Computed values

RPBE//r²SCAN+rVV10 predicts that the reaction Hf(CH3COO)* + 3 F* → Hf vacancy + HfF3(CH3COO)(g) at a top Hf atom (originally bonded to 6 F; already out on the surface, 6.3 Å from its lattice site) on fluorinated monoclinic HfO2(-111), with 18.3 F per nm² (in a rebuilt form of the surface, 1.31 nm² cell) (remark: not checked against measurements; the surface has many rebuilt forms, and lower ones may exist; the surface is metastable, as it has a lower form) has an energy to desorb the etch product of 0.58 eV.
RPBE//r²SCAN+rVV10 gives the reaction Al(OH)3* → Al(OH)3(g) at the added Al atom (originally bonded to 5 F) on α-AlF₃(011̄2) carrying one AlF₃ adspecies (1.92 nm^2 surface supercell) (remark: not checked against measurements; a state is an ion pair, not a neutral adsorbed molecule) an energy to desorb the etch product of 2.79 eV.